We ran DFT (PBEsol) on tetragonal In2GaAlP4 in P-4m2 ((001) biaxial strain, ε = -1%) and found that its V/N is 22 Å³ per atom. When tetragonal NaZn2Al2 in I4/mmm is calculated with DFT-LDA, the V/N is 18 Å³ per atom. We ran DFT-LDA on rocksalt CaO in Fm-3m (under an applied pressure of 0.5 GPa) and found that its hole effective mass (harmonic mean over directions) is 0.795 m₀. When monoclinic HfNbTi2O8 in Cm ((001) biaxial strain, ε = +0.75%) is calculated with DFT (PBEsol) (remark: doubtful), the DOS near E_F (about ±0.4 eV) is 0.351 states/eV per atom.